Calculated properties

formula & symmetry & system & method & remark & result \\
\hline
Si–H bond scission by HF(aq) in the Si(SiH3)3–H cluster model of Si & - & explicit solvation by 2 further H2O, 1 mol dm⁻³ etchant, by an associative mechanism & DLPNO-CCSD(T)/CBS//B3LYP-D4 plus ωB97M-V/SMD solvation & this method missed its lab check & Gibbs energy barrier at 25 °C (largest rise from the reactants or any minimum reached first) 150.0 kJ/mol; log10 of the Eyring rate per bond in s⁻¹ (25 °C, 1 mol/L of etchant) -13.5 \\
monoclinic HfO2 & P2_1/c & nearest-neighbor C_O–La_Hf pair, charge +2, spin 1/2, on the O site with 3 Hf at a mean 2.08 Å, about C1 symmetry, nucleus: O with 1 C at 1.42 Å and 3 Hf at 2.21 to 2.34 Å, 1.42 Å from the atom with the most spin & r2SCAN on HSE06 geometries & in a test radical the isotropic part was over 25% off the all-electron value & isotropic ¹⁷O hyperfine coupling a -21.3 MHz; axial ¹⁷O hyperfine coupling b (A∥ = a + 2b) -13.3 MHz \\